Computed values

Crystal & Symmetry & Functional & Calculated QP gap E$_g$ (G₀W₀, no e–h interaction) [eV] \\
\hline
monoclinic La$_2$TiO$_3$S$_2$ & Cm & G0W0 from r2SCAN, before the exciton & 3.67 \\
Ba2AgO2Cl & R-3m & G0W0 from r2SCAN, before the exciton & 4.43 \\
trigonal MgBe$_2$P$_2$ & P$\bar{3}$m1 & G0W0 from r2SCAN, before the exciton & 1.69 \\
triclinic LiPHF$_5$ & P1 & G0W0 from r2SCAN, before the exciton & 13.26 \\
Hg4B4O8·H2O & C2 & G0W0 from r2SCAN, before the exciton & 5.29 \\
rhombohedral K$_2$Ti(BO$_3$)$_2$ & R$\bar{3}$m & G0W0 from r2SCAN, before the exciton & 4.42 \\
NaPdPCl6 & P-1 & G0W0 from r2SCAN, before the exciton & 4.15 \\
rhombohedral ScAlCO & R$\bar{3}$m & G0W0 from r2SCAN, before the exciton & 1.53 \\